Simulation summary

At the r2SCAN meta-GGA level, ScBiO4 (Cmmm) shows an rms atomic displacement of bismuth per Cartesian direction at 0 K of 0.027 Å, an rms atomic displacement of scandium per Cartesian direction at 0 K of 0.041 Å and an rms atomic displacement of oxygen per Cartesian direction at 0 K of 0.057 Å.
According to r²SCAN+rVV10, BiRb2Cs (Fm-3m) has an rms atomic displacement of cesium per Cartesian direction at 0 K of 0.065 Å, an rms atomic displacement of rubidium per Cartesian direction at 0 K of 0.060 Å and an rms atomic displacement of bismuth per Cartesian direction at 0 K of 0.045 Å.
At the r2SCAN meta-GGA level, Ba4In6O13 (Iba2) shows an rms atomic displacement of barium per Cartesian direction at 0 K of 0.037 Å, an rms atomic displacement of indium per Cartesian direction at 0 K of 0.034 Å and an rms atomic displacement of oxygen per Cartesian direction at 0 K of 0.063 Å.
At the r²SCAN+rVV10 level, Rb2SeCl6 (Fm-3m) shows an rms atomic displacement of rubidium per Cartesian direction at 0 K of 0.058 Å, an rms atomic displacement of selenium per Cartesian direction at 0 K of 0.044 Å and an rms atomic displacement of chlorine per Cartesian direction at 0 K of 0.066 Å.
According to r2SCAN meta-GGA, Sc4Ge2O (I4/mmm) has an rms atomic displacement of scandium per Cartesian direction at 0 K of 0.049 Å, an rms atomic displacement of germanium per Cartesian direction at 0 K of 0.042 Å and an rms atomic displacement of oxygen per Cartesian direction at 0 K of 0.063 Å.
According to r2SCAN meta-GGA, Ir2SrB2 (Fddd) has an rms atomic displacement of strontium per Cartesian direction at 0 K of 0.040 Å, an rms atomic displacement of iridium per Cartesian direction at 0 K of 0.027 Å and an rms atomic displacement of boron per Cartesian direction at 0 K of 0.058 Å.
At the r2SCAN meta-GGA level, SnTiO4 (I4_1md) shows an rms atomic displacement of titanium per Cartesian direction at 0 K of 0.044 Å, an rms atomic displacement of tin per Cartesian direction at 0 K of 0.030 Å and an rms atomic displacement of oxygen per Cartesian direction at 0 K of 0.054 Å.
According to r2SCAN meta-GGA, BeP2 (P41212) has an rms atomic displacement of beryllium per Cartesian direction at 0 K of 0.064 Å and an rms atomic displacement of phosphorus per Cartesian direction at 0 K of 0.046 Å.
According to r²SCAN+U, SrCo3P4O14 (P2_1/c) has an rms atomic displacement of strontium per Cartesian direction at 0 K of 0.043 Å, an rms atomic displacement of cobalt per Cartesian direction at 0 K of 0.042 Å, an rms atomic displacement of phosphorus per Cartesian direction at 0 K of 0.040 Å and an rms atomic displacement of oxygen per Cartesian direction at 0 K of 0.057 Å.
At the r2SCAN meta-GGA level, Ba2P2TeO9 (P-1) shows an rms atomic displacement of barium per Cartesian direction at 0 K of 0.039 Å, an rms atomic displacement of phosphorus per Cartesian direction at 0 K of 0.042 Å, an rms atomic displacement of tellurium per Cartesian direction at 0 K of 0.034 Å and an rms atomic displacement of oxygen per Cartesian direction at 0 K of 0.062 Å.
According to r2SCAN meta-GGA, Rb3K5H8 (R-3m) has an rms atomic displacement of rubidium per Cartesian direction at 0 K of 0.058 Å, an rms atomic displacement of potassium per Cartesian direction at 0 K of 0.070 Å and an rms atomic displacement of hydrogen per Cartesian direction at 0 K of 0.174 Å.
According to r2SCAN meta-GGA, Nb2Mg4O9 (P-3c1) has an rms atomic displacement of magnesium per Cartesian direction at 0 K of 0.050 Å, an rms atomic displacement of niobium per Cartesian direction at 0 K of 0.032 Å and an rms atomic displacement of oxygen per Cartesian direction at 0 K of 0.053 Å.
According to r2SCAN meta-GGA, Sc5Hf3N8 (R-3m) has an rms atomic displacement of scandium per Cartesian direction at 0 K of 0.038 Å, an rms atomic displacement of hafnium per Cartesian direction at 0 K of 0.026 Å and an rms atomic displacement of nitrogen per Cartesian direction at 0 K of 0.050 Å.
At the r2SCAN meta-GGA level, Y3C4 (P4/mnc) shows an rms atomic displacement of yttrium per Cartesian direction at 0 K of 0.036 Å and an rms atomic displacement of carbon per Cartesian direction at 0 K of 0.061 Å.
According to r2SCAN meta-GGA, Ca3Ga3NbSi2O14 (P321) has an rms atomic displacement of calcium per Cartesian direction at 0 K of 0.056 Å, an rms atomic displacement of gallium per Cartesian direction at 0 K of 0.039 Å, an rms atomic displacement of niobium per Cartesian direction at 0 K of 0.034 Å, an rms atomic displacement of silicon per Cartesian direction at 0 K of 0.043 Å and an rms atomic displacement of oxygen per Cartesian direction at 0 K of 0.060 Å.
According to r2SCAN meta-GGA, HfAl4C4 (P-3m1) has an rms atomic displacement of hafnium per Cartesian direction at 0 K of 0.027 Å, an rms atomic displacement of aluminum per Cartesian direction at 0 K of 0.045 Å and an rms atomic displacement of carbon per Cartesian direction at 0 K of 0.051 Å.
At the r2SCAN meta-GGA level, Mg2SeS (I-42d) shows an rms atomic displacement of magnesium per Cartesian direction at 0 K of 0.060 Å, an rms atomic displacement of selenium per Cartesian direction at 0 K of 0.046 Å and an rms atomic displacement of sulfur per Cartesian direction at 0 K of 0.054 Å.
According to r2SCAN meta-GGA, TaLaCa2N4 (Pmn2_1) has an rms atomic displacement of calcium per Cartesian direction at 0 K of 0.047 Å, an rms atomic displacement of lanthanum per Cartesian direction at 0 K of 0.035 Å, an rms atomic displacement of tantalum per Cartesian direction at 0 K of 0.029 Å and an rms atomic displacement of nitrogen per Cartesian direction at 0 K of 0.058 Å.
According to r2SCAN meta-GGA, Mg3Cs4H10 (Cmce) has an rms atomic displacement of cesium per Cartesian direction at 0 K of 0.049 Å, an rms atomic displacement of magnesium per Cartesian direction at 0 K of 0.061 Å and an rms atomic displacement of hydrogen per Cartesian direction at 0 K of 0.154 Å.
At the r2SCAN meta-GGA level, CsCa(CO3)F (P-62m) shows an rms atomic displacement of cesium per Cartesian direction at 0 K of 0.043 Å, an rms atomic displacement of calcium per Cartesian direction at 0 K of 0.048 Å, an rms atomic displacement of carbon per Cartesian direction at 0 K of 0.054 Å, an rms atomic displacement of oxygen per Cartesian direction at 0 K of 0.067 Å and an rms atomic displacement of fluorine per Cartesian direction at 0 K of 0.073 Å.
According to r²SCAN+rVV10, manganese phosphorus trisulfide (P-31m) has an rms atomic displacement of manganese per Cartesian direction at 0 K of 0.053 Å, an rms atomic displacement of phosphorus per Cartesian direction at 0 K of 0.046 Å and an rms atomic displacement of sulfur per Cartesian direction at 0 K of 0.054 Å.
According to r²SCAN+rVV10, TiZrS6 (Pm) has an rms atomic displacement of zirconium per Cartesian direction at 0 K of 0.036 Å, an rms atomic displacement of titanium per Cartesian direction at 0 K of 0.043 Å and an rms atomic displacement of sulfur per Cartesian direction at 0 K of 0.053 Å.
According to r²SCAN+rVV10, PtSeS (P3m1) has an rms atomic displacement of platinum per Cartesian direction at 0 K of 0.028 Å, an rms atomic displacement of selenium per Cartesian direction at 0 K of 0.037 Å and an rms atomic displacement of sulfur per Cartesian direction at 0 K of 0.046 Å.
According to r2SCAN meta-GGA, CoFe15 (Pm-3m) has an rms atomic displacement of iron per Cartesian direction at 0 K of 0.039 Å and an rms atomic displacement of cobalt per Cartesian direction at 0 K of 0.038 Å.
According to r2SCAN meta-GGA, TaLi5O5 (C2/m) has an rms atomic displacement of lithium per Cartesian direction at 0 K of 0.082 Å, an rms atomic displacement of tantalum per Cartesian direction at 0 K of 0.028 Å and an rms atomic displacement of oxygen per Cartesian direction at 0 K of 0.057 Å.
At the r2SCAN meta-GGA level, orthorhombic iron disilicide shows an rms atomic displacement of iron per Cartesian direction at 0 K of 0.034 Å and an rms atomic displacement of silicon per Cartesian direction at 0 K of 0.043 Å.
At the r2SCAN meta-GGA level, IrSc2 (Fd-3m) shows an rms atomic displacement of scandium per Cartesian direction at 0 K of 0.047 Å and an rms atomic displacement of iridium per Cartesian direction at 0 K of 0.035 Å.
According to r2SCAN meta-GGA, strontium copper oxychloride (I4/mmm) has an rms atomic displacement of strontium per Cartesian direction at 0 K of 0.040 Å, an rms atomic displacement of copper per Cartesian direction at 0 K of 0.039 Å, an rms atomic displacement of oxygen per Cartesian direction at 0 K of 0.059 Å and an rms atomic displacement of chlorine per Cartesian direction at 0 K of 0.057 Å.
According to r2SCAN meta-GGA, EuSbO4 (P21/c) has an rms atomic displacement of europium per Cartesian direction at 0 K of 0.031 Å, an rms atomic displacement of antimony per Cartesian direction at 0 K of 0.028 Å and an rms atomic displacement of oxygen per Cartesian direction at 0 K of 0.055 Å.
According to r2SCAN meta-GGA, Ag3Hf2F14 (P-1) has an rms atomic displacement of silver per Cartesian direction at 0 K of 0.040 Å, an rms atomic displacement of hafnium per Cartesian direction at 0 K of 0.032 Å and an rms atomic displacement of fluorine per Cartesian direction at 0 K of 0.073 Å.
According to r2SCAN meta-GGA, double perovskite LuBa2SbO6 has an rms atomic displacement of barium per Cartesian direction at 0 K of 0.036 Å, an rms atomic displacement of lutetium per Cartesian direction at 0 K of 0.028 Å, an rms atomic displacement of antimony per Cartesian direction at 0 K of 0.027 Å and an rms atomic displacement of oxygen per Cartesian direction at 0 K of 0.061 Å.
According to r2SCAN meta-GGA, ZrCa2O4 (Pbam) has an rms atomic displacement of calcium per Cartesian direction at 0 K of 0.045 Å, an rms atomic displacement of zirconium per Cartesian direction at 0 K of 0.034 Å and an rms atomic displacement of oxygen per Cartesian direction at 0 K of 0.055 Å.